Computed values

When VW3 (Immm, no. 71) is calculated with DFT (PBEsol), the room-temperature resistivity is 4 μΩ cm.
We ran DFT (r2SCAN) on bcc Mo (-0.5% uniaxial deformation along [110]) and found that its room-temperature resistivity is 5 μΩ cm. Measurements on unstrained Mo (bcc, Im-3m) find a resistivity of 5.03 μΩ cm (273 K).
We ran DFT (PBEsol) on ScPd5As (P4/mmm, no. 123) and found that its room-temperature resistivity is 17 μΩ cm.
When MgNi2Al (P63/mmc) is calculated with DFT (PBEsol), the room-temperature resistivity is 10 μΩ cm.
When MgScPtCu (F-43m, no. 216) is calculated with DFT (PBEsol), the room-temperature resistivity is 13 μΩ cm.
We ran DFT (PBEsol) on Ti4C2SbAs (P-6m2, no. 187) and found that its room-temperature resistivity is 30 μΩ cm.
We ran DFT (r2SCAN) on LaScNi2Sn2 (P-3m1, no. 164) and found that its room-temperature resistivity is 30 μΩ cm.
When V6Sn2O (P-3m1) is calculated with DFT (r2SCAN), the room-temperature resistivity is 76 μΩ cm.
We ran DFT (PBEsol) on Sc2SeTe (R3m, no. 160) and found that its room-temperature resistivity is 60 μΩ cm.
When Hf4C2SiSn (P-6m2) is calculated with DFT (r2SCAN), the room-temperature resistivity is 26 μΩ cm.
When IrAl3 (Pm-3n) is calculated with DFT (PBEsol), the room-temperature resistivity is 31 μΩ cm.
When TiVC2 (R-3m, no. 166) is calculated with DFT (PBEsol), the room-temperature resistivity is 23 μΩ cm.
We ran DFT (PBEsol) on Rh2IrAl3 (P4/mmm, no. 123) and found that its room-temperature resistivity is 5 μΩ cm.
We ran DFT (PBEsol) on V4C3O (Cmmm, no. 65) and found that its room-temperature resistivity is 34 μΩ cm.
When CaScPt2Al (I-4m2) is calculated with DFT (r2SCAN), the room-temperature resistivity is 22 μΩ cm.
We ran DFT (PBEsol) on Ca2PdGe (Amm2, no. 38) and found that its room-temperature resistivity is 40 μΩ cm.